[r2SCAN+rVV10] H-covered Si(110) surface, apart from the reacting sites, reaction SiH3* → SiH* + H2(g) (elimination from an adsorbed fragment; the group's H leaves with one of its own H atoms) at two bonded surface atoms (Si-SiH3 and Si-H), 1.25 nm² surface cell: ZPE contribution to the reaction energy, taken to the separated products = -0.18 eV